DFT results

With LDA, we obtain for antipolar orthorhombic (Pbca) HfO2 doped with 12.5 cat.% Ti (0% biaxial strain relative to the polar phase's (001) plane, lowest-energy orientation for this phase, one Hf28Ti4O64 SQS cell) (remark: not checked against measurements) a pseudocubic lattice parameter, shortest axis of 4.937 Å, a b_pc (a_pc ≤ b_pc ≤ c_pc) of 4.957 Å and a pseudocubic long-axis length of 5.156 Å.
Calculations on tetragonal (P42/nmc) Hf0.5Zr0.5O2 with Al on 9.38% of the cation sites and V on 9.38% of the cation sites (stress-free, one quasi-random Hf13Zr13Al3V3O64 cell) with PBEsol (remark: not checked against measurements; the tetragonal cell is distorted, and is tetragonal only on average) yield a pseudocubic lattice parameter, shortest axis of 5.012 Å, a b_pc (a_pc ≤ b_pc ≤ c_pc) of 5.030 Å and a pseudocubic long-axis length of 5.242 Å.
With r2SCAN, we obtain for monoclinic (P21/c) HfO2 with La on 12.5% of the cation sites, Si on 6.25% of the cation sites and compensating vacancies on 3.12% of the O sites (stress-free, one quasi-random Hf26La4Si2O62 cell) (remark: not checked against measurements; a more distorted form of the stress-free monoclinic phase is lower) a pseudocubic lattice parameter, shortest axis of 5.190 Å, a b_pc (a_pc ≤ b_pc ≤ c_pc) of 5.206 Å and a pseudocubic long-axis length of 5.384 Å.
Calculations on antipolar orthorhombic (Pbca) ZrO2 with N on 3.12% of the anion sites and F on 3.12% of the anion sites (Zr32O60N2F2 supercell, zero stress) with r2SCAN+rVV10 (remark: not checked against measurements) yield a pseudocubic lattice parameter, shortest axis of 5.044 Å, a b_pc (a_pc ≤ b_pc ≤ c_pc) of 5.101 Å and a pseudocubic long-axis length of 5.259 Å.
Calculations on polar orthorhombic (Pca21) Hf0.5Zr0.5O2 with Sr on 3.12% of the cation sites and compensating vacancies on 1.56% of the O sites (-2% biaxial strain relative to the polar phase's (111) plane, lowest-energy orientation for this phase, one Zr16Hf15SrO63 SQS cell) with r2SCAN+rVV10 (remark: not checked against measurements) yield a pseudocubic lattice parameter, shortest axis of 5.012 Å, a b_pc (a_pc ≤ b_pc ≤ c_pc) of 5.053 Å and a pseudocubic long-axis length of 5.215 Å.
With LDA, we obtain for antipolar orthorhombic (Pbca) Hf0.5Zr0.5O2 with Sc on 12.5% of the cation sites and compensating vacancies on 3.12% of the O sites (clamped to the polar phase's (001) plane at -2% biaxial strain, in its own lowest orientation, one quasi-random Hf14Zr14Sc4O62 cell) (remark: not checked against measurements) a pseudocubic lattice parameter, shortest axis of 4.906 Å, a b_pc (a_pc ≤ b_pc ≤ c_pc) of 5.039 Å and a pseudocubic long-axis length of 5.182 Å.
Calculations on La-doped antipolar orthorhombic Pbca ZrO2 with 6.25% La on the cation sites and 1.56% charge-compensating O vacancies on the O sites (-3% biaxial strain relative to the polar phase's (001) plane, lowest-energy orientation for this phase, one Zr30La2O63 SQS cell) with LDA (remark: not checked against measurements) yield a pseudocubic lattice parameter, shortest axis of 4.890 Å, a b_pc (a_pc ≤ b_pc ≤ c_pc) of 5.082 Å and a pseudocubic long-axis length of 5.288 Å.
Calculations on (Mg, Ta)-codoped t-ZrO2 (P42/nmc) with dopants on 6.25% and 12.5% of cation sites, respectively (fully relaxed, single Zr26Ta4Mg2O64 SQS) with PBEsol (remark: not checked against measurements) yield a pseudocubic lattice parameter, shortest axis of 5.046 Å, a b_pc (a_pc ≤ b_pc ≤ c_pc) of 5.059 Å and a pseudocubic long-axis length of 5.181 Å.
Calculations on polar orthorhombic (Pca21) HfO2 with Be on 3.12% of the cation sites and compensating vacancies on 1.56% of the O sites (+2% biaxial strain relative to the polar phase's (001) plane, lowest-energy orientation for this phase, one Hf31BeO63 SQS cell) with r2SCAN (remark: not checked against measurements) yield a pseudocubic lattice parameter, shortest axis of 4.985 Å, a b_pc (a_pc ≤ b_pc ≤ c_pc) of 5.146 Å and a pseudocubic long-axis length of 5.353 Å.
Calculations on Al/Mo-codoped Hf0.5Zr0.5O2 in the antipolar Pbca phase, 12.5 cation% Al and 6.25 cation% Mo (fully relaxed, single Hf13Zr13Al4Mo2O64 SQS) with r2SCAN (remark: not checked against measurements) yield a pseudocubic lattice parameter, shortest axis of 4.985 Å, a b_pc (a_pc ≤ b_pc ≤ c_pc) of 5.036 Å and a pseudocubic long-axis length of 5.200 Å.
With PBEsol, we obtain for Mg-doped antipolar orthorhombic Pbca Hf0.5Zr0.5O2 with 3.12% Mg on the cation sites and 1.56% charge-compensating O vacancies on the O sites (+3% biaxial strain relative to the polar phase's (001) plane, lowest-energy orientation for this phase, one Zr16Hf15MgO63 SQS cell) (remark: not checked against measurements) a pseudocubic lattice parameter, shortest axis of 4.890 Å, a b_pc (a_pc ≤ b_pc ≤ c_pc) of 5.184 Å and a pseudocubic long-axis length of 5.391 Å.
Calculations on the antipolar Pbca polymorph of Hf0.5Zr0.5O2 co-substituted with lanthanum (3.12% of metal sites) and gadolinium (3.12% of metal sites) and compensated by oxygen vacancies (1.56% of oxygen sites) (fully relaxed, single Hf15Zr15LaGdO63 SQS) with r2SCAN+rVV10 (remark: not checked against measurements) yield a pseudocubic lattice parameter, shortest axis of 5.031 Å, a b_pc (a_pc ≤ b_pc ≤ c_pc) of 5.102 Å and a pseudocubic long-axis length of 5.264 Å.
Calculations on polar orthorhombic (Pca21) HfO2 with La on 12.5% of the cation sites and compensating vacancies on 3.12% of the O sites (clamped to the polar phase's (001) plane at -2% biaxial strain, in its own lowest orientation, one quasi-random Hf28La4O62 cell) with r2SCAN+rVV10 (remark: not checked against measurements) yield a pseudocubic lattice parameter, shortest axis of 4.992 Å, a b_pc (a_pc ≤ b_pc ≤ c_pc) of 5.163 Å and a pseudocubic long-axis length of 5.312 Å.
Calculations on Ga-doped antipolar orthorhombic Pbca ZrO2 with 6.25% Ga on the cation sites and 1.56% charge-compensating O vacancies on the O sites (+1% biaxial strain relative to the polar phase's (111) plane, lowest-energy orientation for this phase, one Zr30Ga2O63 SQS cell) with r2SCAN (remark: not checked against measurements) yield a pseudocubic lattice parameter, shortest axis of 5.059 Å, a b_pc (a_pc ≤ b_pc ≤ c_pc) of 5.116 Å and a pseudocubic long-axis length of 5.273 Å.
With r2SCAN+rVV10, we obtain for antipolar orthorhombic (Pbca) Hf0.75Zr0.25O2 with Ca on 6.25% of the cation sites and compensating vacancies on 3.12% of the O sites (stress-free, one quasi-random Hf23Zr7Ca2O62 cell) (remark: not checked against measurements) a pseudocubic lattice parameter, shortest axis of 5.001 Å, a b_pc (a_pc ≤ b_pc ≤ c_pc) of 5.095 Å and a pseudocubic long-axis length of 5.247 Å.
With PBEsol, we obtain for tetragonal (P42/nmc) HfO2 with Sc on 9.38% of the cation sites and V on 9.38% of the cation sites (stress-free, one quasi-random Hf26Sc3V3O64 cell) (remark: not checked against measurements; the tetragonal cell is distorted, and is tetragonal only on average) a pseudocubic lattice parameter, shortest axis of 5.012 Å, a b_pc (a_pc ≤ b_pc ≤ c_pc) of 5.063 Å and a pseudocubic long-axis length of 5.185 Å.
With LDA, we obtain for polar Pca2₁ Hf0.5Zr0.5O2 with anion-site N at 3.12% and charge-compensating O vacancies at 1.56% of the O sites (-2% biaxial strain relative to the polar phase's (001) plane, lowest-energy orientation for this phase, one Hf16Zr16O61N2 SQS cell) (remark: not checked against measurements) a pseudocubic lattice parameter, shortest axis of 4.899 Å, a b_pc (a_pc ≤ b_pc ≤ c_pc) of 5.090 Å and a pseudocubic long-axis length of 5.219 Å.
With LDA, we obtain for ZrO2:Al (12.5 cat%) in the monoclinic P21/c phase with compensating V_O on 3.12% of sites (+2% biaxial strain relative to the polar phase's (111) plane, lowest-energy orientation for this phase, one Zr28Al4O62 SQS cell) (remark: not checked against measurements) a pseudocubic lattice parameter, shortest axis of 4.875 Å, a b_pc (a_pc ≤ b_pc ≤ c_pc) of 5.048 Å and a pseudocubic long-axis length of 5.289 Å.
With LDA, we obtain for antipolar orthorhombic (Pbca) ZrO2 with Se on 6.25% of the anion sites (Zr32O60Se4 supercell, zero stress) (remark: not checked against measurements) a pseudocubic lattice parameter, shortest axis of 5.065 Å, a b_pc (a_pc ≤ b_pc ≤ c_pc) of 5.095 Å and a pseudocubic long-axis length of 5.304 Å.
Calculations on lanthanum and hydrogen co-doped monoclinic HfO2 (P21/c) with cation-site and anion-site dopant fractions of 6.25% and 3.12% respectively (fully relaxed, single Hf30La2O62H2 SQS) with PBEsol (remark: not checked against measurements) yield a pseudocubic lattice parameter, shortest axis of 5.128 Å, a b_pc (a_pc ≤ b_pc ≤ c_pc) of 5.205 Å and a pseudocubic long-axis length of 5.285 Å.
Calculations on antipolar orthorhombic (Pbca) Hf0.5Zr0.5O2 doped with 12.5 cat.% Ti (-2% biaxial strain relative to the polar phase's (001) plane, lowest-energy orientation for this phase, one Hf14Zr14Ti4O64 SQS cell) with PBEsol (remark: not checked against measurements) yield a pseudocubic lattice parameter, shortest axis of 4.892 Å, a b_pc (a_pc ≤ b_pc ≤ c_pc) of 5.121 Å and a pseudocubic long-axis length of 5.200 Å.
Calculations on Al/Ta-codoped ZrO2 in the antipolar Pbca phase, 6.25 cation% Al and 6.25 cation% Ta (+2% biaxial strain relative to the polar phase's (001) plane, lowest-energy orientation for this phase, one Zr28Al2Ta2O64 SQS cell) with r2SCAN+rVV10 (remark: not checked against measurements) yield a pseudocubic lattice parameter, shortest axis of 4.911 Å, a b_pc (a_pc ≤ b_pc ≤ c_pc) of 5.120 Å and a pseudocubic long-axis length of 5.378 Å.
Calculations on Al/W-codoped HfO2 in the antipolar Pbca phase, 12.5 cation% Al and 6.25 cation% W (fully relaxed, single Hf26Al4W2O64 SQS) with PBEsol (remark: not checked against measurements) yield a pseudocubic lattice parameter, shortest axis of 4.944 Å, a b_pc (a_pc ≤ b_pc ≤ c_pc) of 5.003 Å and a pseudocubic long-axis length of 5.171 Å.
Calculations on HfO2:Mg (6.25 cat%) in the monoclinic P21/c phase with compensating V_O on 3.12% of sites (-2% biaxial strain relative to the polar phase's (111) plane, lowest-energy orientation for this phase, one Hf30Mg2O62 SQS cell) with LDA (remark: not checked against measurements; the monoclinic phase is strongly distorted) yield a pseudocubic lattice parameter, shortest axis of 4.994 Å, a b_pc (a_pc ≤ b_pc ≤ c_pc) of 5.070 Å and a pseudocubic long-axis length of 5.218 Å.
Calculations on polar orthorhombic (Pca21) HfO2 with Ca on 6.25% of the cation sites and compensating vacancies on 3.12% of the O sites (clamped to the polar phase's (001) plane at 0% biaxial strain, in its own lowest orientation, one quasi-random Hf30Ca2O62 cell) with LDA (remark: not checked against measurements) yield a pseudocubic lattice parameter, shortest axis of 4.981 Å, a b_pc (a_pc ≤ b_pc ≤ c_pc) of 5.038 Å and a pseudocubic long-axis length of 5.190 Å.
Calculations on (Al, P)-codoped t-Hf0.5Zr0.5O2 (P42/nmc) with dopants on 6.25% and 6.25% of cation sites, respectively (fully relaxed, single Hf14Zr14Al2P2O64 SQS) with r2SCAN (remark: not checked against measurements; the tetragonal cell is distorted, and is tetragonal only on average) yield a pseudocubic lattice parameter, shortest axis of 5.043 Å, a b_pc (a_pc ≤ b_pc ≤ c_pc) of 5.073 Å and a pseudocubic long-axis length of 5.216 Å.
With HSE06, we obtain for Ca/Nb co-substituted ZrO2 (monoclinic, P21/c) with cation fractions of 6.25% and 12.5%, respectively (fully relaxed, single Zr26Nb4Ca2O64 SQS) (remark: not checked against measurements) a pseudocubic lattice parameter, shortest axis of 5.146 Å, a b_pc (a_pc ≤ b_pc ≤ c_pc) of 5.197 Å and a pseudocubic long-axis length of 5.314 Å.
Calculations on Gd-doped antipolar orthorhombic Pbca HfO2 with 12.5% Gd on the cation sites and 3.12% charge-compensating O vacancies on the O sites (+2% biaxial strain relative to the polar phase's (001) plane, lowest-energy orientation for this phase, one Hf28Gd4O62 SQS cell) with r2SCAN+rVV10 (remark: not checked against measurements) yield a pseudocubic lattice parameter, shortest axis of 4.987 Å, a b_pc (a_pc ≤ b_pc ≤ c_pc) of 5.166 Å and a pseudocubic long-axis length of 5.361 Å.
Calculations on polar orthorhombic (Pca21) Hf0.5Zr0.5O2 with Ba on 3.12% of the cation sites and compensating vacancies on 1.56% of the O sites (-3% biaxial strain relative to the polar phase's (001) plane, lowest-energy orientation for this phase, one Zr16Hf15BaO63 SQS cell) with r2SCAN (remark: not checked against measurements) yield a pseudocubic lattice parameter, shortest axis of 4.903 Å, a b_pc (a_pc ≤ b_pc ≤ c_pc) of 5.130 Å and a pseudocubic long-axis length of 5.342 Å.
With HSE06, we obtain for Si-substituted Hf0.75Zr0.25O2 with the tetragonal P42/nmc structure and an Si cation fraction of 6.25% (fully relaxed, single Hf23Zr7Si2O64 SQS) (remark: not checked against measurements; the tetragonal cell is distorted, and is tetragonal only on average) a pseudocubic lattice parameter, shortest axis of 5.043 Å, a b_pc (a_pc ≤ b_pc ≤ c_pc) of 5.058 Å and a pseudocubic long-axis length of 5.206 Å.
Calculations on the antipolar Pbca phase of ZrO2 with uncompensated oxygen vacancies at 3.12% of the oxygen sites (epitaxially constrained to the polar phase's -2% biaxially strained (001) plane, in its own most stable orientation, Zr32O62 cell) with r2SCAN (remark: not checked against measurements) yield a pseudocubic lattice parameter, shortest axis of 4.972 Å, a b_pc (a_pc ≤ b_pc ≤ c_pc) of 5.177 Å and a pseudocubic long-axis length of 5.270 Å.
Calculations on (La, Mo)-codoped t-ZrO2 (P42/nmc) with dopants on 12.5% and 6.25% of cation sites, respectively (fully relaxed, single Zr26La4Mo2O64 SQS) with r2SCAN (remark: not checked against measurements; the tetragonal cell is distorted, and is tetragonal only on average) yield a pseudocubic lattice parameter, shortest axis of 5.174 Å, a b_pc (a_pc ≤ b_pc ≤ c_pc) of 5.177 Å and a pseudocubic long-axis length of 5.351 Å.